DFT results

nickel metasilicate (C2/c); HSE; net magnetization: 0.40 Bohr magnetons per atom
1T-vanadium disulfide (P-3m1); GGA-PBEsol; net magnetization: 0.20 Bohr magnetons per atom
LiUN2 (I41/amd), (001) surface, 13.8 Å film; GGA-PBEsol; net magnetization: 0.25 Bohr magnetons per atom
K2MnI5 (I4mm), (100) surface, t_film = 12.5 Å; r²SCAN; net magnetization: 0.50 Bohr magnetons per atom
Fe2Pt3Al (Cmmm); vdW-DF-C09; net magnetization: 1.08 Bohr magnetons per atom
VTe4 (P4/nbm); r²SCAN; net magnetization: 0.24 Bohr magnetons per atom
LiPrO2 (P21/c), (001) surface, t_film = 5.5 Å; GGA-PBEsol; net magnetization: 0.50 Bohr magnetons per atom
CsFeI2Br (C2/m); PBEsol+SOC; net magnetization: 0.80 Bohr magnetons per atom
KPrS2 (R-3m); HSEsol; net magnetization: 0.50 Bohr magnetons per atom
Hf5VRu4 (P4/mmm), (110) surface, t_film = 6.8 Å; HISS; net magnetization: 0.27 Bohr magnetons per atom
SrAgVTe3 (P21/m), (100) surface, t_film = 7.6 Å; r²SCAN; net magnetization: 0.33 Bohr magnetons per atom
Co3Pt3Ni2 (Immm), (100) surface, t_film = 9.1 Å; GGA-PBEsol; net magnetization: 1.04 Bohr magnetons per atom
Ca2MgCoRh (C2/c); r²SCAN; net magnetization: 0.28 Bohr magnetons per atom
ZrVS2Se2 (P2/m), 2D form, 1-layer; HSE12; net magnetization: 0.23 Bohr magnetons per atom
TaFe4Al3 (P4/mmm), (110) surface, 4.1 Å film; HSE; net magnetization: 1.20 Bohr magnetons per atom
V3PO7, (11-20) slab, slab thickness of about 8 Å, surface indexed in the ordered cell; HSE; net magnetization: 0.55 Bohr magnetons per atom
Hf2Mn3Fe, (10-10) film, about 12 Å thick (on the ordered crystal's own axes); BLYP; net magnetization: 0.66 Bohr magnetons per atom
CoPt3 (R-3m), (11-20) surface, t_film = 8.2 Å; r²SCAN+rVV10; net magnetization: 0.87 Bohr magnetons per atom
Fe2Al, (0001) film, about 10 Å thick ({111} on the underlying cubic axes); WC; net magnetization: 1.44 Bohr magnetons per atom
SrCuMnTe3 (P21/m), (010) surface, 4.1 Å film; HSE; net magnetization: 0.67 Bohr magnetons per atom
PdNi4 (C2/m), (100) surface, t_film = 10.8 Å; LDA; net magnetization: 0.59 Bohr magnetons per atom
MgVO3 (Cmcm), (010) surface, t_film = 10.1 Å; r²SCAN; net magnetization: 0.20 Bohr magnetons per atom
Mn3Co5Ni2 (P4/mmm); PBEsol+SOC (remark: not the ground state); net magnetization: 0.97 Bohr magnetons per atom
Rh2Ni3 (Immm), (001) surface, t_film = 6.4 Å; r²SCAN+rVV10; net magnetization: 1.02 Bohr magnetons per atom
Fe8N, (101) slab, thickness ≈ 8 Å, Al substituted for the outermost Fe; r²SCAN; net magnetization: 2.00 Bohr magnetons per atom
TbZn3 (Pnma); EV93; net magnetization: 1.54 Bohr magnetons per atom
NbCo3 (Pmmn); OFR2; net magnetization: 0.45 Bohr magnetons per atom; vs expt.: NbCo3 (C15, Fd-3m): saturation moment per atom = 0.128 μB
U2Co3Si (P63/mmc), (10-10) surface, 4.4 Å film; optPBE-vdW; net magnetization: 0.56 Bohr magnetons per atom
Cu2FeAlO4 (P-3m1), (10-10) surface, t_film = 12.2 Å; HSE; net magnetization: 0.62 Bohr magnetons per atom
RuCo2Al (Fm-3m), (110) surface, t_film = 8.2 Å; TASK; net magnetization: 1.18 Bohr magnetons per atom
MgNbCo2 (Fm-3m), (110) surface, t_film = 8.4 Å; GGA-PBEsol; net magnetization: 0.00 Bohr magnetons per atom
WMo2Co2 (I4mm), (110) surface, t_film = 10.9 Å; HSE; net magnetization: 0.54 Bohr magnetons per atom